amorphous mixed oxide of indium, gallium and zinc in the atomic proportions 1:3:2, In atom (bonded to 5 O; 2.69 Å from the defect) at an O vacancy (charge 0; the missing O was bonded to 1 In and 2 Ga; nearest metals Ga at 1.5 Å, Ga at 1.6 Å, In at 2.7 Å, Zn at 3.3 Å and In at 3.5 Å)
functional: HSE06 on r2SCAN geometries
remark: such values missed their lab check, which had only other elements; a learned potential made the glass
indium-115 quadrupolar coupling C_Q: 456 MHz

the gas-phase dissociation Zr(MeCp)2(OMe)⁻ → Zr(MeCp)2 + OCH3⁻
functional: ωB97M-V//ωB97X-D3(BJ)
remark: not checked against measurements; more diffuse functions might bind the anion more
fragmentation energy at 0 K: 3.42 eV